{"formula": "the reaction MoH2(EtCp)2* → MoH2(EtCp)* + (EtCp)* on Mo(110) precovered with 9.1 O per nm²", "case": "1.75 nm² cell", "xc": "RPBE//rev-vdW-DF2", "remark": "an adsorbate's ring lies on the surface, and has nearly left its metal", "activation energy (Ea) relative to the adsorbed reactant state [eV]": 0.16}
{"formula": "AlHF2* → AlHF* + F* on the Al-terminated Ni2Al3(10-11) surface", "xc": "rev-vdW-DF2", "remark": "this method missed its lab check", "activation energy (Ea) relative to the adsorbed reactant state [eV]": 0.55, "ETS − E(gas-phase reactant) [eV]": -1.79}
{"formula": "the reaction Ru(C6H6)(chd)* → Ru(cyclo[CCHCHCHCHCH])(chd)* + H* on Ru(10-15) precovered with 1.2 chd per nm²", "case": "1.69 nm² cell, chd: 1,3-cyclohexadiene", "xc": "rev-vdW-DF2", "remark": "this method missed its lab check on clean surfaces' barriers; an adsorbate's ring lies on the surface, and has nearly left its metal", "activation energy (Ea) relative to the adsorbed reactant state [eV]": 0.67}
{"formula": "splitting of surface-bound Ru(CH3C(CH2)CH3)Cl3 into RuCl3 and CH3C(CH2)CH3 adsorbates on the aluminum/ruthenium-terminated (110) face of RuAl", "xc": "RPBE//rev-vdW-DF2", "remark": "the barrier may be far too high, as the path may not begin at the reactant's lowest pose", "activation energy (Ea) relative to the adsorbed reactant state [eV]": 0.31}
{"formula": "the reaction Rh(cyclo[C(CHCH3)CHCHCHCH])(chd)* → Rh(chd)* + cyclo[C(CHCH3)CHCHCHCH]* on Rh(111)", "case": "chd: 1,3-cyclohexadiene", "xc": "RPBE//rev-vdW-DF2", "remark": "an adsorbate's ring lies on the surface, and has nearly left its metal", "activation energy (Ea) relative to the adsorbed reactant state [eV]": 0.57}